With HSEsol, we obtain for the (100) face of Mg$_{2}$Cd$_{3}$STe$_{4}$ in Imm2 (4.5 Å film) a valence band maximum below the vacuum level of 6.3 eV.
With HSE, we obtain for the (100) face of FrNa$_{2}$AsS$_{4}$ in I$\bar{4}$2m (14.4 Å film) a valence band maximum below the vacuum level of 6.2 eV.